Q: What does BEEF-vdW give for Mg2C(111) [Fm-3m] (slab thickness = 9.4 Å)?
A: The IP is 3.2 eV.